Calculated properties

Within HSE06 hybrid DFT, In2AsN in P4/mmm (at 2 GPa) is found to have a DOS within ~0.2 eV of E_F of 0.299 states/eV per atom and an average Fermi velocity of 5.828 10⁵ m/s.
Within TASK, Al2NP in P-4m2 (-0.8% uniaxial strain along [100]) (remark: doubtful: the average over energy may be far from the value at the Fermi level itself, and can even change the other way) is found to have a DOS within ~0.2 eV of E_F of 0.051 states/eV per atom.
MgAg2Al2 in C2/m was studied in DFT (PBEsol), where its DOS within ~0.2 eV of E_F equals 0.265 states/eV per atom, its Hill shear modulus equals 24.81 GPa, its E_Hill equals 67.67 GPa, its VRH Poisson's ratio equals 0.364, its speed of sound (longitudinal, polycrystalline) equals 4.522 km/s and its S-wave velocity of the polycrystalline material equals 2.093 km/s.
Within r2SCAN meta-GGA, RuPt in I41/amd is found to have a DOS within ~0.2 eV of E_F of 0.993 states/eV per atom, an average Fermi velocity of 4.842 10⁵ m/s, a direction-averaged ω_p of 6.977 eV, a free-carrier plasma energy in the ab plane of 7.726 eV, an intraband plasma energy for polarisation parallel to the c axis of 5.160 eV and a bulk resistivity × MFP, directional mean of 5.812 10⁻¹⁶ Ω m².
Within r²SCAN+SOC, Ti2RhPtGa2 in P-6m2 is found to have a DOS within ~0.2 eV of E_F of 0.567 states/eV per atom.
Within WC, Sc2CuGa3 in P3m1 is found to have a DOS within ~0.2 eV of E_F of 0.238 states/eV per atom.
Cu2As in P4/nmm was studied in DFT (PBEsol), where its DOS within ~0.2 eV of E_F equals 0.348 states/eV per atom.
RuCu8 in I4/mmm (on the lattice of RuNi8) was studied in HLE17, where its DOS within ~0.2 eV of E_F equals 0.498 states/eV per atom.
Within MS2, Mg2LuAg in F-43m is found to have a DOS within ~0.2 eV of E_F of 0.588 states/eV per atom and an average Fermi velocity of 4.984 10⁵ m/s.
Within r²SCAN+SOC, CaMgAgAuGa in C2221 is found to have a DOS within ~0.2 eV of E_F of 0.438 states/eV per atom.
Within DFT-LDA, CaCuGe in P63/mmc (remark: doubtful: it relaxed to a cell whose proportions differ from the given one's by over 8%) is found to have a DOS within ~0.2 eV of E_F of 0.807 states/eV per atom.
TaVPt6 in Cmmm (+2.4% biaxial strain in the (001) plane) was studied in HSE12s, where its DOS within ~0.2 eV of E_F equals 0.440 states/eV per atom, its degree of spin polarisation around E_F equals 14.79 %, its largest local magnetic moment (spin contribution) equals 1.924 Bohr magnetons, its strain energy equals 56.78 meV/atom and its mean in-plane stress σ_∥ (positive = tensile) equals 10.66 GPa.